Calculated properties

Mn₃Si₄ (space group I4/mmm) by PBEsol+DMFT => maximum long-time d-shell magnetic moment in the paramagnetic phase 0.450 μ_B, largest instantaneous d-electron local moment 1.843 μ_B